Simulation summary

When a RuIr(11-20) slab (space group R-3m, No. 166) (d_slab = 4.0 Å) is calculated with DFT (PBEsol), the mean nearest-neighbor separation is 2.513 Å, the geometric slab thickness excluding atomic radii is 2.477 Å and the min. internuclear distance is 2.436 Å.

We ran PBE+D3(BJ) on a sheet of WMoSSe3 (space group Pmn21) (1 layer) and found that its mean nearest-neighbor separation is 2.470 Å, its height difference Δz between the highest and lowest atoms is 3.408 Å, its unit-cell edge length a is 3.251 Å and its lattice parameter b is 5.629 Å.

When a HfN(10-10) slab (space group P6_3/mmc, No. 194) (d_slab = 10.8 Å) is calculated with DFT (PBEsol), the mean nearest-neighbor separation is 2.206 Å, the geometric slab thickness excluding atomic radii is 9.485 Å and the min. internuclear distance is 2.162 Å.

When a Hf3O8(010) slab (space group Cmmm, No. 65) (d_slab = 11.2 Å) is calculated with DFT (PBE), the mean nearest-neighbor separation is 2.047 Å, the geometric slab thickness excluding atomic radii is 10.37 Å and the min. internuclear distance is 1.969 Å.

When a bcc Fe(111) slab (d_slab = 6.6 Å) is calculated with DFT (PBE), the mean nearest-neighbor separation is 2.399 Å, the geometric slab thickness excluding atomic radii is 5.611 Å and the min. internuclear distance is 2.389 Å.

We ran DFT (PBEsol) on an ordered W0.75Mo0.25Si2(010) slab (space group Immm, No. 71) (d_slab = 3.9 Å) and found that its mean nearest-neighbor separation is 2.494 Å, its geometric slab thickness excluding atomic radii is 2.469 Å and its min. internuclear distance is 2.443 Å.

When a full-Heusler LiPd2Ge(110) slab (d_slab = 8.5 Å) is calculated with r2SCAN meta-GGA, the mean nearest-neighbor separation is 2.533 Å, the geometric slab thickness excluding atomic radii is 7.098 Å and the min. internuclear distance is 2.475 Å.

When a Nb4V2C3N3(100) slab (space group C2/m, No. 12) (d_slab = 13.7 Å) is calculated with DFT (PBEsol), the mean nearest-neighbor separation is 2.059 Å, the geometric slab thickness excluding atomic radii is 12.17 Å and the min. internuclear distance is 1.923 Å.

We ran rev-vdW-DF2 on an isolated sheet of orthorhombic GeS (4-layer) and found that its mean nearest-neighbor separation is 2.449 Å, its height difference Δz between the highest and lowest atoms is 18.42 Å and its average layer-to-layer distance is 5.267 Å.

When a ScZnInO4(11-20) slab (space group R3m, No. 160) (d_slab = 6.8 Å) is calculated with DFT (PBEsol), the mean nearest-neighbor separation is 1.976 Å, the geometric slab thickness excluding atomic radii is 5.276 Å and the min. internuclear distance is 1.886 Å.

When a PdSeS(001) slab (space group P2_1/c, No. 14) (d_slab = 5.7 Å) is calculated with DFT (PBEsol), the mean nearest-neighbor separation is 2.242 Å, the geometric slab thickness excluding atomic radii is 4.697 Å and the min. internuclear distance is 2.034 Å.

When an orthorhombic TiNiSi(100) slab (space group Pnma, No. 62) (d_slab = 9.1 Å) is calculated with DFT (PBEsol), the mean nearest-neighbor separation is 2.356 Å, the geometric slab thickness excluding atomic radii is 8.790 Å and the min. internuclear distance is 2.216 Å.

When an O3-NaRhO2(11-20) slab (d_slab = 6.2 Å) is calculated with DFT (PBEsol), the mean nearest-neighbor separation is 2.077 Å, the geometric slab thickness excluding atomic radii is 5.000 Å and the min. internuclear distance is 1.972 Å.

We ran DFT (PBEsol) on a NaAgCl2(110) slab (space group P4/mmm, No. 123) (d_slab = 5.5 Å) and found that its mean nearest-neighbor separation is 2.690 Å, its geometric slab thickness excluding atomic radii is 3.078 Å and its min. internuclear distance is 2.625 Å.

We ran r2SCAN meta-GGA on an ordered Cd0.5Hg0.5S(100) slab (space group Pmn2_1, No. 31) (d_slab = 8.5 Å) and found that its mean nearest-neighbor separation is 2.492 Å, its geometric slab thickness excluding atomic radii is 6.609 Å and its min. internuclear distance is 2.453 Å.

We ran r2SCAN meta-GGA on a ZrSiSe(100) slab (space group P4/nmm, No. 129) (d_slab = 3.6 Å) and found that its mean nearest-neighbor separation is 2.538 Å, its geometric slab thickness excluding atomic radii is 3.245 Å and its min. internuclear distance is 2.306 Å.